Simulation summary

Formula & Method & First product's Hirshfeld charge on cobalt [e] & d(H–H) of the new bond in the second product [angstrom] & MBO of the newly formed H–H bond in the second product \\
\hline
gas-phase reaction between CoH(PF$_3$)$_4$ and atomic H yielding Co(PF$_3$)$_4$ and H$_2$ by abstraction & ωB97X-D3(BJ) & -0.24 & 0.76 & 1.00 \\